First-principles data

NiCo4Fe5 (No. 123) was studied in MACE-MPA-0 (machine-learned potential), where its lowest optical phonon at the zone centre (negative if imaginary) equals 89.86 cm⁻¹. MoWSTe3 (No. 156) was studied in rVV10, where its lowest optical phonon at the zone centre (negative if imaginary) equals 23.21 cm⁻¹. Within PBEsol, tetragonal perovskite TiBaO3 is found to have a lowest optical phonon at the zone centre (negative if imaginary) of -110.1 cm⁻¹, a mean electronic relative permittivity of 6.280, a long-wavelength refractive index (mean over directions) of 2.506 and a birefringence (extraordinary less ordinary index) of -0.133. In the lab, TiBaO3 (P4mm) shows an electronic permittivity of 5.8 (square of refractive index), a refractive index of 2.4 (perovskite) and a size of the birefringence of 0.064 (single crystal, at 600 nm). Within PBEsol, ordered Cd0.5Hg0.5S (No. 115) (+4.5% shear strain between [110] and [001]) is found to have a lowest optical phonon at the zone centre (negative if imaginary) of 34.25 cm⁻¹. Within SevenNet-0 (machine-learned potential), ordered Ga0.5Al0.5N (No. 160) is found to have a lowest optical phonon at the zone centre (negative if imaginary) of 177.6 cm⁻¹. GaAlCO (No. 160) (at 10 GPa) was studied in PBEsol, where its lowest optical phonon at the zone centre (negative if imaginary) equals 141.3 cm⁻¹. Within SevenNet-0 (machine-learned potential), V2WNbO8 (No. 35) (remark: doubtful: it relaxed to a cell whose proportions differ from the given one's by over 8%) is found to have a lowest optical phonon at the zone centre (negative if imaginary) of 111.9 cm⁻¹. gupeiite (Fe3Si) was studied in r2SCAN (remark: doubtful), where its lowest optical phonon at the zone centre (negative if imaginary) equals 238.0 cm⁻¹. Sn2PbBaO6 (No. 8) was studied in MACE-MPA-0+D3(BJ) (machine-learned potential), where its lowest optical phonon at the zone centre (negative if imaginary) equals -39.67 cm⁻¹. Within PBE, ordered Si0.5Ge0.5 (No. 164) (+2.4% biaxial strain in the (11-20) plane) is found to have a lowest optical phonon at the zone centre (negative if imaginary) of 82.86 cm⁻¹. plattnerite (PbO2) (+1.6% uniaxial strain along [110], other dimensions held) was studied in PET-OMat-S (machine-learned potential), where its lowest optical phonon at the zone centre (negative if imaginary) equals -55.23 cm⁻¹. Sr3NbHf2O9 (P4/mmm) was studied in SevenNet-l3i5 (machine-learned potential), where its lowest optical phonon at the zone centre (negative if imaginary) equals 19.13 cm⁻¹. Within PBE+D3(BJ), AlCl3 (C2/m) (+2.4% biaxial strain in the (001) plane, other dimensions held) is found to have a lowest optical phonon at the zone centre (negative if imaginary) of 106.7 cm⁻¹, a mean electronic relative permittivity of 3.021 and a long-wavelength refractive index (mean over directions) of 1.738. Measurements on unstrained AlCl3 (C2/m) find a refractive index of 1.56 (at 589 nm). rock-salt SrTe (No. 225) (+1.6% biaxial strain in the (001) plane, other dimensions held) was studied in LDA, where its lowest optical phonon at the zone centre (negative if imaginary) equals 111.8 cm⁻¹. Within PBEsol, SnIn (No. 194) (+1% biaxial strain in the (11-20) plane, other dimensions held) is found to have a lowest optical phonon at the zone centre (negative if imaginary) of 70.59 cm⁻¹. CuPt-ordered In0.5Ga0.5Sb (No. 160) was studied in PBE, where its lowest optical phonon at the zone centre (negative if imaginary) equals 36.21 cm⁻¹. ordered In0.5Ga0.5Se (No. 160) (+4.5% uniaxial strain along [1-100], other dimensions held) was studied in PET-OMAD-S+D3(BJ) (machine-learned potential), where its lowest optical phonon at the zone centre (negative if imaginary) equals 42.10 cm⁻¹. B4P2AsSb (No. 25) (+1% uniaxial strain along [001]) was studied in MACE-MPA-0 (machine-learned potential), where its lowest optical phonon at the zone centre (negative if imaginary) equals 105.5 cm⁻¹. ordered Mg0.5Zn0.5O (No. 187) was studied in PET-OMAD-S (machine-learned potential), where its lowest optical phonon at the zone centre (negative if imaginary) equals 194.3 cm⁻¹. kalsilite (AlKSiO4) (No. 173) was studied in PBEsol, where its lowest optical phonon at the zone centre (negative if imaginary) equals 56.75 cm⁻¹, its mean electronic relative permittivity equals 2.478, its long-wavelength refractive index (mean over directions) equals 1.574 and its birefringence (extraordinary less ordinary index) equals -0.004. When it is measured, the refractive index is 1.542 (kalsilite, at 589 nm) and the size of the birefringence is 0.005 (kalsilite, at 589 nm). Within PBEsol, NbMnO4 (No. 65) (remark: not the ground state) is found to have a lowest optical phonon at the zone centre (negative if imaginary) of 82.72 cm⁻¹. Within PBE, MoNbN2 (No. 187) is found to have a lowest optical phonon at the zone centre (negative if imaginary) of 177.8 cm⁻¹. Within CHGNet 0.3.0 (machine-learned potential), MoTiHf2O8 (No. 3) is found to have a lowest optical phonon at the zone centre (negative if imaginary) of 68.27 cm⁻¹. Within MACE-MPA-0 (machine-learned potential), GaAl2AsSb2 (Imm2) (at 3 GPa) is found to have a lowest optical phonon at the zone centre (negative if imaginary) of 66.23 cm⁻¹. GaInCu2O4 (No. 187) (-0.75% uniaxial strain along [0001]) was studied in PBE, where its lowest optical phonon at the zone centre (negative if imaginary) equals 25.82 cm⁻¹. Na5In3O4 (No. 6) was studied in SevenNet-l3i5 (machine-learned potential), where its lowest optical phonon at the zone centre (negative if imaginary) equals -38.52 cm⁻¹. Within PET-OMAD-S (machine-learned potential), ordered Zr0.5Ti0.5N (No. 123) (at 1.5 GPa) is found to have a lowest optical phonon at the zone centre (negative if imaginary) of 227.7 cm⁻¹. Within PBEsol, AlSc2N3 (No. 71) is found to have a lowest optical phonon at the zone centre (negative if imaginary) of 125.1 cm⁻¹. Within MACE-MPA-0 (machine-learned potential), CuPtCo2 (No. 8) is found to have a lowest optical phonon at the zone centre (negative if imaginary) of 101.3 cm⁻¹. ordered Sn1.5Si1.5N4 (No. 6) was studied in PET-OMat-S (machine-learned potential), where its lowest optical phonon at the zone centre (negative if imaginary) equals 78.93 cm⁻¹. ordered TiSi0.75Ge0.25 (No. 47) was studied in PET-OMat-S (machine-learned potential), where its lowest optical phonon at the zone centre (negative if imaginary) equals -69.15 cm⁻¹. Within PET-OMat-S (machine-learned potential), Li2MgSiS4 (No. 31) is found to have a lowest optical phonon at the zone centre (negative if imaginary) of 81.76 cm⁻¹.